{"compound": "potassium tetrabromopalladate(II) (K2PdBr4)", "space_group": "P4/mmm", "system": "valence-band holes", "method": "r2SCAN+SOC", "remark": "The undoped crystal's own electrons and holes change the coefficient by 10 μV/K or more up to 10¹⁸ per cm³ at 900 K, and the second set's often at heavier doping and lower temperature too. Those values hang on the gap, and on giving electrons and holes the same relaxation time. r2SCAN usually makes a gap too narrow. HSE06 gives these bands a gap of 2.42 eV", "peak τ-scaled power factor σS²/τ at 300 K [×10¹⁰ W/(m K² s)]": 8.8, "peak τ-scaled power factor σS²/τ at 600 K [×10¹⁰ W/(m K² s)]": 15, "peak τ-scaled power factor σS²/τ at 900 K [×10¹⁰ W/(m K² s)]": 15}
{"compound": "Y2CrO6", "space_group": "C2/c", "method": "r²SCAN", "average self-force constant of Y [N/m]": 184, "average self-force constant of Cr [N/m]": 1017, "average self-force constant of O [N/m]": 234}
{"compound": "CdSiAsP", "space_group": "Cc", "system": "mobile electrons", "method": "r2SCAN+SOC", "Seebeck coefficient S at T = 900 K and doping concentration 1e+18 cm⁻³ [uV/K]": -584, "Seebeck coefficient S at T = 900 K and doping concentration 1e+19 cm⁻³ [uV/K]": -390, "Seebeck coefficient S at T = 900 K and doping concentration 1e+20 cm⁻³ [uV/K]": -229, "Seebeck coefficient S at T = 900 K and doping concentration 1e+21 cm⁻³ [uV/K]": -118}
{"compound": "silica (SiO2)", "space_group": "C222", "method": "r²SCAN", "peak center of the strongest Raman line [cm-1]": 275, "area percentage of the strongest Raman peak": 13, "absolute Raman scattering efficiency of the strongest line [×10⁻⁹ per cm per sr]": 5.7, "total Raman scattering efficiency S [×10⁻⁹ per cm per sr]": 44, "average electronic contribution to the dielectric constant": 1.95, "lab value": "SiO2 (amorphous): electronic permittivity 2.13"}
{"compound": "AgGaTeSe", "space_group": "I212121", "method": "r2SCAN+rVV10", "average self-force constant of Ag [N/m]": 50, "average self-force constant of Ga [N/m]": 138, "average self-force constant of Te [N/m]": 129, "average self-force constant of Se [N/m]": 122}
{"compound": "BaTa2O3(PO4)2", "space_group": "R-3m", "system": "valence-band holes", "method": "r2SCAN+SOC", "peak τ-scaled power factor σS²/τ at 300 K [×10¹⁰ W/(m K² s)]": 30, "peak τ-scaled power factor σS²/τ at 600 K [×10¹⁰ W/(m K² s)]": 38, "peak τ-scaled power factor σS²/τ at 900 K [×10¹⁰ W/(m K² s)]": 41}
{"compound": "TlAs2O6", "space_group": "P-31m", "system": "mobile electrons", "method": "HSE06+SOC", "Seebeck coefficient S at T = 900 K and doping concentration 1e+18 cm⁻³ [uV/K]": -485, "Seebeck coefficient S at T = 900 K and doping concentration 1e+19 cm⁻³ [uV/K]": -291, "Seebeck coefficient S at T = 900 K and doping concentration 1e+20 cm⁻³ [uV/K]": -121}
{"compound": "CuSnSbS4", "space_group": "Imma", "system": "at T = 300 K", "method": "r²SCAN", "50% thermal conductivity accumulation frequency at 100 nm grain size [cm-1]": 43, "90% thermal conductivity accumulation frequency at 100 nm grain size [cm-1]": 134}
{"compound": "CoVO4", "space_group": "Cmcm", "system": "at T = 300 K", "method": "r2SCAN+U", "lattice thermal conductivity κ_L of an individual 100 nm crystallite along the a axis [W/mK]": 17, "b-axis κ_ph within one 100 nm crystallite [W/mK]": 17, "κ_L along c in a single 100 nm grain [W/mK]": 20}
{"compound": "Zn5TeSe4", "space_group": "I-4m2", "method": "r2SCAN+SOC", "relaxation-time-normalized electrical conductivity of the undoped crystal at 900 K [×10¹⁸ per Ω m s]": 0.00084}
{"compound": "SrZnOTe", "space_group": "P63mc", "system": "valence-band holes", "method": "r2SCAN+SOC", "Seebeck coefficient S at T = 300 K and doping concentration 1e+18 cm⁻³ [uV/K]": 428, "Seebeck coefficient S at T = 300 K and doping concentration 1e+19 cm⁻³ [uV/K]": 238, "Seebeck coefficient S at T = 300 K and doping concentration 1e+20 cm⁻³ [uV/K]": 88, "Seebeck coefficient S at T = 300 K and doping concentration 1e+21 cm⁻³ [uV/K]": 20}
{"compound": "stannite copper zinc silicon selenide", "method": "r²SCAN", "r.m.s. amplitude of thermal vibration of Se along the c-axis at T = 298 K [Å]": 0.093, "Se RMS displacement ⊥ c at 298 K [Å]": 0.095}